DFT results

formula & system & method & remark & result \\
\hline
amorphous In-Ga oxide (In:Ga = 1:2) & Ga atom (bonded to 4 O; 3.57 Å from the defect) at interstitial H (charge -1; as H on metal; nearest metals Ga at 1.7 Å, In at 2.1 Å, Ga at 2.5 Å, Ga at 3.1 Å and Ga at 3.4 Å) & LAK on r2SCAN geometries & such values missed their lab check; a learned potential made the glass; usually not the lowest form at this charge & ⁷¹Ga QCC (C_Q) 20.9 MHz \\
a-InGaO (In:Ga = 2:1) & Ga atom (bonded to 4 O; 3.40 Å from the defect) at interstitial H (charge -1; as H on metal; nearest metals In at 1.7 Å, In at 2.7 Å, In at 2.9 Å, In at 3.3 Å and In at 3.4 Å) & HSE06 on r2SCAN geometries & such values missed their lab check; a learned potential made the glass; usually not the lowest form at this charge; includes a lasting rearrangement of the glass & ⁷¹Ga QCC (C_Q) 16.3 MHz \\
amorphous 1:3:2 indium-gallium-zinc oxide & Ga atom (bonded to 4 O; 3.98 Å from the defect) at interstitial H (charge -1; as a hydroxyl; nearest metals Zn at 2.7 Å, Ga at 2.7 Å, Ga at 2.9 Å, In at 2.9 Å and Ga at 3.2 Å) & HSE06 on r2SCAN geometries & such values missed their lab check; a learned potential made the glass; metals trap two of the electrons, and in HSE06 such forms are almost never as stable as charge +1 & ⁷¹Ga QCC (C_Q) -12.6 MHz \\
amorphous 1:4:1 indium-gallium-zinc oxide & Ga atom (bonded to 5 O at 1.84 to 2.18 Å), no defects, quench #3 & r2SCAN with semicore states & such values missed their lab check; a learned potential made the glass & ⁷¹Ga QCC (C_Q) 17.7 MHz \\
amorphous Ga-Zn oxide (Ga:Zn = 1:1) & Ga atom (bonded to 4 O; 1.98 Å from the defect) at an O vacancy (charge +2; the missing O was bonded to 2 Ga and 1 Zn; nearest metals Ga at 1.7 Å, Ga at 2.0 Å, Zn at 2.3 Å, Ga at 2.6 Å and Ga at 2.7 Å) & HSE06 on r2SCAN geometries & such values missed their lab check; a learned potential made the glass & ⁷¹Ga QCC (C_Q) 27.2 MHz \\
amorphous 3:1:1 indium-gallium-zinc oxide & Ga atom (bonded to 4 O; 3.60 Å from the defect) at an O vacancy holding one H (charge +1; as H on metal; the missing O was bonded to 2 In and 2 Zn; nearest metals Zn at 1.7 Å, Zn at 1.8 Å, In at 2.5 Å, In at 2.7 Å and Zn at 3.6 Å) & HSE06 on r2SCAN geometries & such values missed their lab check; a learned potential made the glass & ⁷¹Ga QCC (C_Q) 11.5 MHz \\
amorphous 1:2:1 indium-gallium-zinc oxide & Ga atom (bonded to 4 O; 3.82 Å from the defect) at interstitial H (charge -1; as a hydroxyl; nearest metals In at 2.7 Å, In at 2.9 Å, Ga at 3.1 Å, Ga at 3.2 Å and In at 3.2 Å) & r2SCAN meta-GGA & such values missed their lab check; a learned potential made the glass; metals trap two of the electrons, and in HSE06 such forms are almost never as stable as charge +1; includes a lasting rearrangement of the glass & ⁷¹Ga QCC (C_Q) 18.1 MHz; quadrupolar asymmetry parameter ηQ 0.73 \\
amorphous Ga-Zn oxide (Ga:Zn = 1:2) & Ga atom (bonded to 4 O; 3.92 Å from the defect) at an O vacancy holding one H (charge -1; as H on metal; the missing O was bonded to 4 Zn; nearest metals Zn at 1.8 Å, Zn at 1.8 Å, Zn at 2.0 Å, Zn at 2.2 Å and Ga at 3.1 Å) & LAK on r2SCAN geometries & such values missed their lab check; a learned potential made the glass; it may ionize in a larger cell; metals trap two of the electrons, and in HSE06 such forms are almost never as stable as charge +1 & ⁷¹Ga QCC (C_Q) 13.8 MHz \\
amorphous 2:3:1 indium-gallium-zinc oxide & Ga atom (with a share of the trapped electrons; neighbours O at 1.83, 1.90 and 1.90 Å; nearest metal In at 2.59 Å; 2.18 Å from the defect) at an O vacancy (charge 0; the missing O was bonded to 2 In, 1 Ga and 1 Zn; nearest metals In at 1.9 Å, Ga at 2.2 Å, Zn at 2.4 Å, In at 2.8 Å and Ga at 3.5 Å) & HSE06 on r2SCAN geometries & such values missed their lab check; a learned potential made the glass & ⁷¹Ga QCC (C_Q) -16.9 MHz; quadrupolar asymmetry parameter ηQ 0.35 \\
amorphous Ga2O3 & Ga atom (bonded to 5 O; to 6 O without the defect; 3.26 Å from the defect) at interstitial H (charge -1; as a hydroxyl; nearest metals Ga at 2.5 Å, Ga at 2.5 Å, Ga at 2.7 Å, Ga at 2.9 Å and Ga at 3.1 Å) & LAK on r2SCAN geometries & such values missed their lab check; a learned potential made the glass; metals trap two of the electrons & ⁷¹Ga QCC (C_Q) -6.6 MHz \\
a-InGaO (In:Ga = 1:5) & Ga atom (bonded to 4 O; 3.55 Å from the defect) at an O vacancy holding one H (charge -1; as H on metal; the missing O was bonded to 1 In and 2 Ga; nearest metals Ga at 1.7 Å, In at 1.9 Å, Ga at 2.1 Å, Ga at 3.1 Å and Ga at 3.6 Å) & HSE06 on r2SCAN geometries & such values missed their lab check; a learned potential made the glass; metals trap two of the electrons, and in HSE06 such forms are almost never as stable as charge +1; the sign means little, as η is near 1 & ⁷¹Ga QCC (C_Q) -17.2 MHz \\
a-GaZnO (Ga:Zn = 2:1) & Ga atom (bonded to 4 O; to 5 O without the defect; 3.90 Å from the defect) at interstitial H (charge -1; as H on metal; nearest metals Ga at 1.6 Å, Zn at 2.1 Å, Ga at 2.3 Å, Ga at 2.9 Å and Ga at 3.1 Å) & r2SCAN meta-GGA & such values missed their lab check; a learned potential made the glass; usually not the lowest form at this charge; includes a lasting rearrangement of the glass & ⁷¹Ga QCC (C_Q) 10.0 MHz; quadrupolar asymmetry parameter ηQ 0.51 \\